| formula | space group | case | method | remark | work function [eV] |
|---|---|---|---|---|---|
| BaCa2Mg | P4/mmm | (110) surface, 5.5-Å-thick slab | r2SCAN | - | 2.51 |
| FeNi2 | - | (001) film, about 9 Å thick, with Mn for the outermost Fe | r2SCAN | - | 4.46 |
| Pd5Au | C2/m | (100) surface, 11.3-Å-thick slab | HSE12 | - | 5.38 |
| LaAu2 | - | (110) surface slab, approx. thickness 8 Å, Ag instead of the outermost Au | r2SCAN | - | 3.26 |
| Ta4Pd | Fmmm | (010) surface, 6.7 Å film | r2SCAN+SOC | - | 4.73 |
| WMo2S5Te | Cm | two-dimensional crystal, 3 layers thick | rVV10 | doubtful | 3.87 |
| Ti2Ru3Ga | P4/mmm | (101) surface, 11.5-Å-thick slab | HSE12s | - | 3.74 |
| TiTaWRu | P4mm | (110) surface, 17.7-Å-thick slab | r2SCAN+rVV10 | - | 4.70 |